Computed values

[r²SCAN] ZrW2 (Fd-3m), (331) surface: E_surf = 3.26 J m⁻²
[r²SCAN] In3Al5O12 (Ia-3d): surface energy of the most stable (001) termination = 1.43 J m⁻²
[r²SCAN] Ti₃La₄O₁₂(112̄3) (R3̄): E_surf = 1.19 J m⁻²
[r2SCANh] Sn₇GaZn₈Cu₁₅PbS₃₂ (P1): atomic volume = 20.1 Å³/atom